Computed values

When CoPt2Pd (P4/mmm, No. 123) is calculated with PBEsol+DMFT, the largest lasting moment of a d shell in the paramagnet is 1.325 μB, the largest instantaneous moment of a d shell is 1.807 μB and the mass enhancement of the quasiparticles is 2.254.

We ran PBEsol+DMFT on TiMnTe4 (C2/m, No. 12) (+1.6% biaxial strain in the (100) plane, other dimensions held) and found that its largest lasting moment of a d shell in the paramagnet is 3.467 μB and its largest instantaneous moment of a d shell is 3.639 μB.

When Mn7Co (I4/mmm, No. 139) is calculated with PBEsol+DMFT, the largest lasting moment of a d shell in the paramagnet is 0.806 μB, the largest instantaneous moment of a d shell is 2.185 μB and the mass enhancement of the quasiparticles is 1.855.

We ran PBEsol+DMFT on HfVSb (I4/mmm) (+0.5% biaxial strain in the (110) plane) and found that its largest lasting moment of a d shell in the paramagnet is 0.263 μB, its largest instantaneous moment of a d shell is 1.853 μB and its mass enhancement of the quasiparticles is 1.232.